MgCd3Se2Te2 (P3m1) by DFT (r2SCAN) -> calculated smallest direct gap 0.975 eV
Zn2SnPbAs2Sb2 (C2) by DFT (r2SCAN) -> average DOS within approximately ±0.4 eV of the Fermi level 0.105 states/eV per atom
V2NiRh (Cmcm), +1% uniaxial strain along [100] by DFT-PBEsol -> average DOS within approximately ±0.2 eV of the Fermi level 1.093 states/eV per atom, E_strain 0.433 meV per atom, longitudinal stress in uniaxial tension (+) or compression (−) 1.309 GPa
TiSn3SSe7 (P3m1) by r²SCAN+D3(BJ) -> calculated smallest direct gap 0.482 eV
Ti2Fe2Ir2SnAl (P-4m2), -3% uniaxial strain along [110], other dimensions held by hybrid DFT (HSE06) -> calculated band gap 0.00 eV
AuAg (R-3m) by SCAN+rVV10 -> average DOS within approximately ±0.2 eV of the Fermi level 0.262 states/eV per atom, average Fermi velocity 13.90 10⁵ m/s, energy per atom referenced to the P21/m structure 15.06 meV per atom
TiSeHBr (R3m), on the lattice of HfSeHBr by evGW0@r²SCAN -> calculated band gap 2.17 eV
CsTaBr6 (C2/m) by mBEEF -> E_form -1.38 eV/atom
rock-salt NpTe by hybrid DFT (HSE06) -> atomic volume 30.3 Å³ per atom
MnCo2Al3 (I4/mmm) by DFT (r2SCAN) (remark: doubtful) -> net magnetic moment μ 0.40 Bohr magnetons per atom
Na2TlNbO4 (I-42m), -1% biaxial strain in the (110) plane by DFT-PBEsol -> hole conductivity effective mass (directional harmonic mean) 1.912 m₀, E_strain 0.502 meV per atom, ⟨σ_∥⟩ (tension positive) -0.421 GPa
Ag6InSn (P-6m2) by DFT-PBEsol -> atomic volume 17.9 Å³ per atom